DFT results

According to PBEsol on HSE06 geometries, a vacancy on the O sublattice adjacent to a Mg substitutional on Hf in monoclinic HfO2 (charge +1, spin 1/2, on the O site with 3 Hf at a mean 2.08 Å, about C1 symmetry) (remark: this charge is never the stable one) has a spin population summed over all Hf atoms of -0.02 electrons, a spin population summed over all Mg atoms of 0.00 electrons and a spin population summed over all O atoms of 1.03 electrons.